Calculated properties

Crystal & Symmetry & Theory & Remark & Result \\
\hline
IrMoSi & Pnma & r2SCAN & - & calculated band gap E$_{g}$ 0.0 eV \\
alpha-bismuth tantalate & - & LDA & doubtful: it includes the strain energy of another functional's geometry & formation energy -2.6 eV/atom \\
Ag$_{6}$AuZnSc$_{4}$ & I4mm & vdW-DF3-opt1 & - & formation energy -0.4 eV/atom \\
rubidium tetrachloroaurate & C2/c & r2SCAN & doubtful & orientationally averaged effective hole mass (harmonic average) 3.121 m_0 \\